Ta2Fe2MoNi in No. 12 by r2SCAN => calculated E_gap 0.0 eV
ordered Na3GaAs1.5P0.5 in No. 8 by AM05 => hole effective mass mh* harmonically averaged over directions 0.823 m_e
Mo4Ru in No. 87 by r2SCAN => volume per atom 15 Å^3/atom
In4N3As in Pm, on the lattice of In4N3P by PET-OMat-S (machine-learned potential) => lowest zone-center optical phonon frequency (negative if imaginary) 49.51 cm^-1
La3CuSnSe7 in P63, -1.2% biaxial strain in the (0001) plane by PBEsol => total energy per atom referenced to zero strain 1.906 meV atom⁻¹, mean in-plane stress σ∥ (positive = tensile) -0.959 GPa
LaHI2 in No. 160 by TASK => calculated E_gap 4.1 eV
AlNbO4 (aluminium niobate) in No. 216 by PBEsol => Poisson's ratio (Voigt–Reuss–Hill average) 0.400, longitudinal wave speed cL in a polycrystal 7.578 km/s, transverse elastic wave velocity in the polycrystal 3.097 km/s, Debye temperature from elastic wave velocities 363.8 K
InGa2SbN4 in R3m by HSE06 => formation energy from the elements 0.2 eV atom⁻¹
SnSe2 (tin(IV) selenide) in No. 122, -4.5% uniaxial strain along [110] by r2SCAN => calculated E_gap 1.6 eV; vs observed: unstrained SnSe2 (P-3m1): band gap 1.02 eV
NbPd2 in No. 71 by PBEsol => bulk modulus B0 223 GPa
Au2CdGeS3Te in Cm by PET-OMat-S (machine-learned potential) => VRH shear modulus G 8.88 GPa, Hill-averaged Young's modulus 23.78 GPa, highest Γ-point phonon frequency of the simulation cell 347.4 cm^-1, Poisson's ratio (Voigt–Reuss–Hill average) 0.340, longitudinal wave speed cL in a polycrystal 2.392 km/s, transverse elastic wave velocity in the polycrystal 1.179 km/s
Rb2TeO2F4 in No. 87 by r2SCAN => lowest zone-center optical phonon frequency (negative if imaginary) 59.61 cm^-1, direction-averaged optical dielectric constant 2.115, n_avg (long-wavelength limit, mean over directions) 1.454, linear birefringence (e-ray index minus o-ray index) 0.044